First-principles data

formula	symmetry	functional	fractional change in magnetic moment per fractional change in volume	B [GPa]
orthorhombic strontium chromium germanide SrCr₆Ge₆	Amm2	r²SCAN	1.09	77.7
YMnCo4	F-43m	r²SCAN	0.58	138
tetragonal V-Ni-Al compound VNi₄Al₃	P4/mmm	r²SCAN	10.2	181
tetragonal Hf-Rh-Au compound HfRh₂Au	P4/mmm	r²SCAN	5.19	218
Ca3Mn2Ir2O12	P1	r2SCAN+U	1.69	141
tetragonal Cr-Au-In compound CrAu₆In	P4/mmm	r²SCAN	0.17	131
Y2ZnGe2	C2/m	r²SCAN	0.76	82.1
tetragonal calcium manganese copper arsenide Ca₂MnCu₃As₄	P4̄m2	r²SCAN	0.41	80.6
hexagonal scandium iridium phosphide Sc₆IrP₂	P6̄2m	r²SCAN	0.34	97.0
monoclinic yttrium cobalt silicide Y₂CoSi₂	C2/m	r²SCAN	1.70	98.3
CaCu5-type YCo₅	-	r²SCAN	0.55	147
hexagonal Co-In compound CoIn₈	P6̄2m	r²SCAN	12.3	48.5